Computed values

When an O atom (bonded to 1 In and 3 Zn; 3.57 Å from the defect) at an O vacancy (charge +2; the missing O was bonded to 3 Ga and 1 Zn; nearest metals Ga at 2.1 Å, Zn at 2.3 Å, Ga at 2.4 Å, Ga at 2.4 Å and Ga at 3.1 Å) in low-density amorphous InGaZnO4 (5.53 g/cm³) is calculated with r2SCAN (remark: not checked against measurements; a learned potential made the glass; without the cell's charged background, about 0.2 eV higher per unit of positive charge; with the core hole its sign may differ), the initial-state O 1s binding-energy shift (relative to its element's mean in the defect-free film) is 0.46 eV and the initial-state O 1s binding-energy shift (relative to the same atom without the defect) is 0.42 eV.